With r²SCAN+rVV10, we obtain for Ba2NiZn (space group Amm2) a magnetization M of 0.00 μB per atom.
With r2SCAN, we obtain for BaMg2O3 (space group Immm) a frequency of the softest optical mode at the Brillouin-zone center of 110 cm⁻¹ and a highest Γ-point phonon frequency without LO–TO splitting of 526 cm⁻¹.
With r2SCAN, we obtain for CaIr2Ge2 (space group I4/mmm) a mean atomic volume of 17.9 Å³/atom.
With the Boltzmann equation for a metal (on r²SCAN's electron-phonon coupling, with PBEsol's spin-orbit correction), we obtain for Hf2NbC3 (space group P-3m1) an electron mean free path λ at 300 K (r2SCAN, with any SOC correction) of 5.4 nm, a phonon-limited electrical resistivity at 300 K of 27.78 μΩ cm, an electrical resistivity of a square nanowire 8 nm wide at 300 K (r2SCAN, with any SOC correction) of 47.6 μΩ cm, an electron transport relaxation time τtr at 300 K (Drude model, r2SCAN, incl. any SOC correction) of 7.7 fs, a ρ_max/ρ_min over directions (r2SCAN, SOC-corrected where applicable) of 1.05 and a r2SCAN electron-phonon resistivity at 300 K in the lowest-resistivity direction, including any SOC correction of 26.93 μΩ cm.
With HSE06, we obtain for MgAgAs (space group Pnma) a calculated bandgap of 0.00 eV.
With r²SCAN+rVV10, we obtain for Nb5Co (space group Cmmm) a mean atomic volume of 16.7 Å³/atom.
Calculations on La3WO6(BO3) (space group P63) with HSE06 yield a lattice thermal conductivity along the most conductive direction at 300 K from the Boltzmann transport equation with HSE06 of 1.98 W/m·K.
Calculations on Na3AlAs2 (space group Ibam) with r2SCAN yield a r2SCAN-BTE κl ∥ a at 300 K of 1.16 W/m·K, a BTE-calculated b-direction phonon thermal conductivity κph at 300 K in r2SCAN of 1.22 W/m·K, a lattice contribution to the c-axis thermal conductivity at 300 K from Boltzmann transport theory at the r2SCAN level of 1.65 W/m·K, a phonon mean free path at 50% cumulative lattice thermal conductivity at 300 K (BTE, r2SCAN) of 5.8 nm, an isotope-pure κph at T = 300 K, averaged over directions (BTE, r2SCAN) of 1.34 W/m·K and a proportion of heat-carrying phonon scattering due to four-phonon interactions in an r2SCAN BTE calculation at 300 K of 16.0 %.
With r²SCAN+U, we obtain for Cu2Cd3(AsO4)4 (space group P1) a magnetization M of 0.00 μB per atom.
Calculations on ZnO with HSEsol yield a calculated Eg^dir of 2.47 eV, a ρ of 5.84 g/cm³ and an energy above the lowest-energy combination of other phases of -953 meV/atom. As measured, ZnO (P63mc) has a band gap of 3.2 eV (bulk) and a density of 5.68 g/cm³ (hexagonal (6mm), single crystal).
With r²SCAN+rVV10, we obtain for GaAlSb2 (space group R3m) a LTC in the direction of easiest heat flow at 300 K from the phonon Boltzmann equation at the r2SCAN level of 41.18 W/m·K and a gain in phonon thermal conductivity at 300 K on removing isotope scattering (r2SCAN with a dispersion correction) of 2.18 %.
With LDA, we obtain for the (11-20) surface plane of Sc6ZnTe2 (space group P-62m) a surface energy of 1.23 J m⁻².
Calculations on Na2CuFeO4 (space group P2/m) with r²SCAN+U yield a mean free path at which the normalized cumulative κph reaches 0.5 at 300 K in r²SCAN+U BTE calculations of 23.2 nm and a r2SCAN+U BTE 4ph share of heat-carrying phonon scattering at T = 300 K of 6.0 %.
Calculations on the (010) surface of Cd3Te2Se (space group Imm2) with r²SCAN+rVV10 yield an ionisation energy of 5.63 eV.
Calculations on K2ThS3 (space group C2/m) with DD-r²SCANH with spin-orbit coupling yield a DD-r²SCANH Eg(min. direct) − Eg(fundamental) of 0.02 eV.
Calculations on Sc5W2C7 (space group Cmmm) with PBEsol with the coupling to phonons yield a Sommerfeld constant γ of 9.87 mJ/(mol K²).
With r2SCAN, we obtain for Mg2HgZnSe4 (space group I-42m) an electronic part of the relative permittivity at the r²SCAN level of 5.93.
Calculations on Ba2NiGa (space group R3m) with r²SCAN+rVV10 yield a ΔEf of -0.24 eV atom⁻¹.
Calculations on CdMnGa4S8 (space group P-4) with r²SCAN+rVV10 yield a B0 of 47 GPa.
With the Boltzmann equation for a metal (r²SCAN, scaled by Ziman's formula, with PBEsol's spin-orbit correction), we obtain for Zr5CuSb3 (space group P63/mcm) a r2SCAN Ziman electron-phonon resistivity at 77 K, SOC-corrected where applicable of 7.47 μΩ cm.
Calculations on TiRuSbO6 (space group P312) with r2SCAN yield a ρ of 6.35 g/cm³, an energy above the lowest-energy combination of other phases of 51 meV/atom and a crystal binding energy relative to isolated atoms of 5.33 eV atom⁻¹.
Calculations on the (310) surface plane of Cd4ZnO5 (space group Cmc21) with r2SCAN yield a surface energy of 0.99 J m⁻².
With PBEsol, we obtain for Ti5CuGa3 (space group P63/mcm) a mean atomic volume of 15.2 Å³/atom.
With r²SCANh, we obtain for Dy2MnPdO6 (space group P21/c) a ΔEf of -2.65 eV atom⁻¹.
Calculations on cubic BAs (space group F-43m) with r²SCAN with the gap of HSE06, with independent particles yield a largest principal refractive index at 1310 nm of 2.94.
With r²SCAN+U, we obtain for CaMn4O8 (space group P-1) a shear modulus of elasticity of 50 GPa and a Young's modulus (Y) of 127 GPa.
With r2SCAN, we obtain for Sc4GaS2 (space group Cmcm) a London magnetic penetration depth of the defect-free crystal (r2SCAN plus any SOC correction) of 97 nm, a coherence length ξ of the defect-free superconductor from r2SCAN, with any correction for spin-orbit interaction of 385 nm, a r2SCAN λ⟨ω²⟩ with spin-orbit correction where applied of 199 meV², a logarithmic moment ω_log of the Eliashberg spectral function at the r2SCAN level, after any spin-orbit correction of 15.0 meV and a thermodynamic critical field Hc at 0 K of 7 mT.
Calculations on CdAlSbS (space group R3m) with AMSET without the carriers' screening of phonons (r²SCAN's bands fitted to HSE06's, with spin-orbit coupling) yield a ratio of POP to total scattering rate for holes in the pristine crystal at T = 300 K of 93 %, an AMSET p-type PF_best/PF_worst at 300 K and the optimal doping for the best axis of 16.3, an AMSET best-axis power factor S²σ at optimal hole doping at 300 K of 7.7 μW/(cm K²), an AMSET-predicted p-type electrical conductivity at a carrier density of 10¹⁹ cm⁻³ and T = 300 K of 150 S/cm and a μp from AMSET at 300 K and 10¹⁹ holes/cm³ of 94 cm²/Vs.
With r²SCAN+U, we obtain for the (211) surface plane of double perovskite Sr2CrTaO6 a surface energy of 1.75 J m⁻².
Calculations on MgNiAl3 (space group P4/mmm) with r2SCAN yield a calculated bandgap of 0.00 eV.
With PBEsol, with the gap widened to HSE06's, we obtain for 1T-HfS2 an ion-clamped dielectric constant (Eg increased to the HSE06 value) of 8.2 and a static dielectric constant with the band gap corrected to the HSE06 value of 30.6.
With r2SCAN, we obtain for TlHo5Te4 (space group I4/m) a ΔEf of -1.34 eV atom⁻¹.